First-principles data

WAg₂Se₄ in I4̄2m | rVV10 | elastic modulus C13 15.29 GPa | elastic modulus C33 26.51 GPa | elastic modulus C44 12.55 GPa | Poisson's ratio (Hill) 0.272
Pb3CdTe4 in R-3m, (11-20) surface, 9.0 Å film | DFT (PBEsol) | calculated minimum direct band gap 0.916 eV
Ga₂InZnBa in Imm2 | r2SCAN+SOC | formation enthalpy -0.4 eV atom⁻¹
Pt₂La₂SbP(112̄0) surface in P3m1, 4.4 Å film | SOGGA | calculated band gap 0.4 eV
Pd3V2S8, P substituting for S (3-fold site) in a sheet, 3.12% P | HSE06 hybrid DFT (remark: doubtful: the cells may differ in a second way, such as a distortion that only some of them made, so their differences needn't come from the stated change) | calculated largest energy gap near the Fermi level 1.070 eV | calculated occupied-unoccupied gap 1.070 eV | cell spin magnetic moment 1 Bohr magnetons
GaIr₃Y₂ in R3̄m, substitutional Zn on the Ga site, 1 in 4 | HSE12s+SOC | mean density of states in a window of roughly ±0.4 eV centred on E_F 0.522 states/eV per atom
Zn₄Ir₂Ca in I4/mmm | DFT-LDA | calculated band gap 0.0 eV
PdMnTe₄(010) surface in C2/m, 8.0 Å film | r2SCAN meta-GGA | vacuum work function 4.6 eV
Al₅Ni₂Co₃(101) surface in P4/mmm, 11.1 Å film | r2SCAN meta-GGA | mean density of states in a window of roughly ±0.2 eV centred on E_F 0.423 states/eV per atom | spin polarisation near the Fermi level -0.78 % | largest atomic spin magnetic moment 1.802 Bohr magnetons
beta-MoB₂ | HSEsol | mean density of states in a window of roughly ±0.4 eV centred on E_F 0.235 states/eV per atom
CeTeCl in P4/nmm | HSE06 hybrid DFT (remark: doubtful) | calculated band gap 1.0 eV
In2AlGa2P3S3 in Pmm2 | r2SCAN meta-GGA | electron effective mass m* 0.21 m0
Mo₄VGeSi₂(101) surface in I4/mcm, 6.5 Å film | DFT (PBEsol) | mean density of states in a window of roughly ±0.2 eV centred on E_F 0.817 states/eV per atom
Cu₄PtLa in F4̄3m, neutral Cu monovacancy, 24-atom cell | r2SCAN meta-GGA | mean density of states in a window of roughly ±0.4 eV centred on E_F 0.435 states/eV per atom
delafossite InCuO₂ in R3̄m, substitutional Mn on the Cu site, 1 in 7 | mBJ (remark: doubtful: the moment doesn't fit the electron count, so bands are partly filled on this k-mesh) | cell spin magnetic moment 4.519 Bohr magnetons | largest atomic spin magnetic moment 4.104 Bohr magnetons
Mg3La3Cu3As2P4 in Cm | DFT (PBEsol) (remark: doubtful) | electron effective mass m* 0.45 m0
Ba3Zn4Ga2 in C2/m, neutral Zn vacancy (next to 2 Ga and 1 Zn), 27-atom cell | HSE06 hybrid DFT | mean density of states in a window of roughly ±0.4 eV centred on E_F 0.696 states/eV per atom
FeLaF₆(001) surface in Fm3̄m, 4.3 Å film | DFT (PBEsol) | net magnetization 0.6 μB/atom
TlCl₂Br in Cm | HISS+SOC | calculated band gap 3.3 eV
MnP-type VS(110) surface, 6.9 Å film | vdW-DF-cx | calculated band gap 0.0 eV
InSc₂MgN in P4/mmm, substitutional O on the N site, 1 in 8 | DFT (PBEsol) | mean density of states in a window of roughly ±0.4 eV centred on E_F 0.257 states/eV per atom
B-Ta₂O₅ in C2/c, substitutional Se on the Ta site, 1 in 12 | WC | cell spin magnetic moment 0.956 Bohr magnetons | largest atomic spin magnetic moment 0.117 Bohr magnetons
In₂Mg₂Ca₂Ba in R3̄m | DFT (PBEsol) | atomic volume 32 Å³/atom
MgCd2ZnO4 in P2/m, neutral Cd-on-Mg antisite, 32-atom cell | DD-RSH-CAM | calculated largest energy gap near the Fermi level 2.921 eV | calculated occupied-unoccupied gap 2.921 eV
SrZn2Sn2 in P21/m, (010) surface, 9.0 Å film | PET-OMAD-S (machine-learned potential) | γ_surf 0.6 J m-2
Au₁₂Ge in Im3̄ | PET-OMat-S (machine-learned potential) | atomic volume 18 Å³/atom
Mo₂Sc₂C₃(001) surface in C2/m, 5.2 Å film | DFT-LDA (remark: doubtful: it includes the strain energy of another functional's geometry) | γ_surf 2.5 J m-2
CuAuBa₂, (112̄0)-oriented film, about 9 Å thick | HSE06 hybrid DFT (remark: doubtful: this k-mesh is coarse for a metal) | vacuum work function 2.5 eV
Ti2VGe6 in C222, (001) surface, 20.0 Å film | DFT (PBEsol) | mean density of states in a window of roughly ±0.2 eV centred on E_F 0.556 states/eV per atom
IrFeYSi₂(100) surface in I4̄m2, 4.0 Å film | r2SCAN+SOC | γ_surf 1.9 J m-2
CuCaO₂ in Cmcm, substitutional P on the O site (3-fold site), 1 in 16 | r2SCAN meta-GGA | lattice constant a 3.376 Å | cell length b 15.86 Å | unit-cell parameter c 3.846 Å | average nearest-neighbor distance at the 3-coordinate dopant site 2.153 Å | relative change in mean atomic volume 2.927 %
Cu₃Ca in R3̄m, substitutional Cd on the Ca site, 1 in 8 | SCAN+rVV10 | mean density of states in a window of roughly ±0.4 eV centred on E_F 0.378 states/eV per atom